Formula & Symmetry & Functional & Valence spin splitting [meV] & Valence spin splitting coefficient α [eV Å] & Conduction spin splitting [meV] & Conduction spin splitting coefficient α [eV Å] \\
\hline
Cs3KCd2Sn2 & Pm & r2SCAN + SOC & 16 & 0.11 & 0.00 & 0.10 \\